Simulation summary

GGA-PBEsol gives Sc4CoPt3 (Pmm2) a mean atomic volume of 17.5 A^3/atom.